Simulation summary

amorphous InGaZnO4 generated with a cooling rate of 3 K/ps, In atom (bonded to 6 O; 2.60 Å from the defect) at interstitial H (charge +1; as a hydroxyl; nearest metals Ga at 2.5 Å, Ga at 2.6 Å, In at 2.6 Å, In at 2.7 Å and In at 2.7 Å) | r2SCAN (remark: such values missed their lab check, which had only other elements; a learned potential made the glass) | indium-115 quadrupolar coupling C_Q: -382 MHz | EFG asymmetry parameter η: 0.46